[LDA] C8O4Se2 (Pnnm, orthorhombic), P = 0.5 GPa: calculated direct band gap = 1.075 eV
[HSE06] potassium strontium tantalum oxide (K2SrTa2O7) (I4/mmm, tetragonal), under uniaxial strain of -1% in the [110] direction: calculated direct band gap = 4.141 eV, hole effective mass (harmonic mean over directions) = 1.913 m0, strain energy per atom = 0.991 meV atom⁻¹, tension-positive uniaxial stress = -2.196 GPa